Computed values

According to PBE, rhombohedral antimony (at 3 GPa) (remark: doubtful: the k-mesh, or the interpolation on it, may be too coarse) has a ρ × λ parallel to the c axis of 98.37 10⁻¹⁶ Ω m².
At the LDA level, ilmenite CdSnO3 (R-3) (+3% uniaxial strain along [0001]) shows a V/N of 12.9 Å³ per atom.
According to vdW-DF, HgSiN2 (P-6m2) (remark: without LO-TO splitting) has a highest Γ-point phonon frequency of 568 cm-1.
At the LDA level, orthorhombic Au8S (Immm) (optimized from an Immm cell) shows a DOS within ~0.2 eV of EF of 0.345 states/eV per atom.
According to r2SCAN, orthorhombic La4TlCoO8 (Cmmm) has a maximum site-projected spin moment of 2.350 μ_B.
At the PBEsol level, Zr3Nb2O10 (C2/m) shows a ⟨d⟩ from the Nb site to its 7 NNs of 2.149 Å.
According to RPBE, NiCuIn (P3m1) (at 15 GPa) has a DOS within ~0.4 eV of EF of 0.459 states/eV per atom.
At the r2SCAN level, orthorhombic Si3GeSn2 (Imm2) (+1% isotropic strain within the (001) plane) shows a V/N of 25.3 Å³ per atom.
As measured, unstrained GaAs (ZnS type, F-43m) has a band gap of 1.35 eV (298 K). According to HSE06@PBE, wurtzite gallium arsenide (-1% isotropic strain within the (10-10) plane) has a calculated minimum vertical band gap of 1.284 eV.
At the PBEsol level, rhombohedral ordered Zr0.75Ti0.25Zn2 (R3m) (under uniaxial strain of +1.5% in the [0001] direction) shows a V/N of 15.7 Å³ per atom.
At the PET-OMAD-S (machine-learned potential) level, monoclinic ScInGaN3 (Cm) (-0.8% isotropic strain within the (100) plane) shows an E_strain of 1.272 meV/atom and a mean in-plane stress σ∥ (positive = tensile) of -1.907 GPa.
According to PET-OMat-S (machine-learned potential), SnSi4C5 (P3m1) (-1.2% biaxial strain in the (0001) plane) has an E_strain of 4.996 meV/atom and a mean in-plane stress σ∥ (positive = tensile) of -5.817 GPa.
According to PBE, a two-dimensional crystal of tantalum dioxide (TaO2) has a DOS within ~0.2 eV of EF of 0.852 states/eV per atom.
According to AM05, orthorhombic ordered Ta0.5Nb0.5B (Amm2) (+0.75% shear deformation between [001] and [100]) has a DOS within ~0.2 eV of EF of 0.220 states/eV per atom and a Fermi-surface average of vF of 6.150 10⁵ m/s.
At the LDA level, orthorhombic ordered InTe0.5S0.5 (Fmmm) (+1.2% shear deformation between [100] and [010]) shows a mean nearest-neighbour distance of 2.775 Å, a shortest bond length from Te to its first coordination sphere of 2.790 Å and a d_max from Te to its first coordination shell of 2.791 Å.
At the r2SCAN level, trigonal Pb3Se2Te (P-3m1) shows a heat of formation of -0.62 eV per atom.
According to revTPSS, tetragonal Ba2RuSnO6 (P4/mmm) (remark: not the ground state; doubtful: it includes the strain energy of another functional's geometry) has a heat of formation of -2.02 eV per atom.
According to SCAN, hexagonal Pd6Ge2Si (P-6) has a DOS within ~0.2 eV of EF of 0.206 states/eV per atom.
At the PBE level, rhombohedral Mo4Te3 (R-3m) (+0.8% isotropic strain within the (0001) plane) shows a length of lattice vector a of 3.334 Å, a c of 44.35 Å, a mass per unit volume of 8.946 g cm⁻³, a mean nearest-neighbour distance of 2.671 Å, a shortest bond length from Te to its first coordination sphere of 2.717 Å and a d_max from Te to its first coordination shell of 3.334 Å.
At the PBE+U level, orthorhombic LiCrRhO4 (Imma) shows a length of lattice vector a of 5.952 Å, a lattice parameter b of 6.107 Å and a c of 8.371 Å.
Experiment gives unstrained Cu2O (Pn-3m) a highest zone-centre phonon of 79 meV (Γ4- (Γ15-) mode). According to rigid-ion Morse (force field), Cu2O (Pn-3m) (+3% uniaxial strain along [111], other dimensions held) (remark: without LO-TO splitting) has a highest Γ-point phonon frequency of 645 cm-1.
At the PBEsol level, monoclinic ordered In0.5Ga0.5P0.5Sb0.25As0.25 (Cm) shows an energy relative to the Pm ordering with 62% unlike pairs of 17.05 meV/atom.
At the PBE level, Sc5In2N7 (C2/m) (C2/m order with 38% unlike pairs) shows a V/N of 11.9 Å³ per atom.
According to EAM (force field), trigonal PtNi3Cu2Al4 (P3m1) has a lowest optical-branch frequency at the BZ center (negative for an imaginary mode) of 35.95 cm-1.